Calculated properties

According to r²SCAN, Hf<sub>2</sub>SiC (20-21) [P6<sub>3</sub>/mmc] has a surface energy σ of 2.1 J/m².
According to r²SCAN, intermetallic LaAl<sub>12</sub> (321) [I4/mmm] has a surface energy σ of 1.0 J/m².
At the r²SCAN level, a (0001) slab of SrBi<sub>2</sub>O<sub>6</sub> (strontium bismuth oxide) [P-31m] (remark: perhaps lowered by a distortion) shows a surface energy σ of 1.5 J/m².
According to r2SCAN+rVV10, a (110) slab of BaPt<sub>4</sub>GaGe (barium platinum gallium germanide) [Cmmm] has a surface energy σ of 1.2 J/m².